First-principles data

Lu4Sn3GeO14 in R-3m by r2SCAN meta-GGA => ΔE_f -2.84 eV atom⁻¹
Bi2SbGaTe6 in Pm by rVV10 => ΔE_f -0.16 eV atom⁻¹
La-Sc-Ag compound La2ScAg in P4mm by DFT (PBEsol) => ΔE_f -0.10 eV atom⁻¹
Ga5NPAs3 in Imm2 by WC (remark: doubtful: it includes the strain energy of another functional's geometry) => ΔE_f -0.25 eV atom⁻¹
BaPtBi in P63/mmc by r2SCAN meta-GGA => ΔE_f -0.87 eV atom⁻¹
Sn3Sb2As in I4/mmm by r²SCAN+SOC (remark: doubtful: it includes the strain energy of another functional's geometry) => ΔE_f 0.03 eV atom⁻¹
silver tetrabromomercurate(II) in I-42m by HSE06 hybrid DFT => ΔE_f -0.59 eV atom⁻¹
tantalum niobium germanide TaNb2Ge6 in C222 by r2SCAN meta-GGA => ΔE_f -0.29 eV atom⁻¹
ordered Cs0.5Li0.5CuBr2 in I222 by MS0 (remark: doubtful: it includes the strain energy of another functional's geometry) => ΔE_f -1.09 eV atom⁻¹
copper(II) tantalate in P-1 by rMS-RPBEl (remark: not the ground state; doubtful: it includes the strain energy of another functional's geometry) => ΔE_f -2.09 eV atom⁻¹
SrYAgSSe2 in Cmcm by r2SCAN meta-GGA => ΔE_f -1.80 eV atom⁻¹
strontium hafnium oxide in P4/mbm by DFT (PBEsol) (remark: doubtful) => ΔE_f -3.50 eV atom⁻¹ [experiment: SrHfO3 (monoclinic): formation enthalpy = -1827 kJ/mol]
CsBH4 in F-43m by r2SCAN meta-GGA => ΔE_f -0.46 eV atom⁻¹ [experiment: CsBH4 (Fm-3m): formation enthalpy = -264 kJ/mol (298 K)]
calcium palladium germanide Ca2Pd6Ge3 in P-62m by DFT (PBEsol) => ΔE_f -0.65 eV atom⁻¹
Ba3Fe2SnO9 in P-3m1 by rMS-RPBEl (remark: doubtful: it includes the strain energy of another functional's geometry) => ΔE_f -1.85 eV atom⁻¹
Ba5Nb4O15 in P-3m1 by WC (remark: doubtful: it includes the strain energy of another functional's geometry) => ΔE_f -3.01 eV atom⁻¹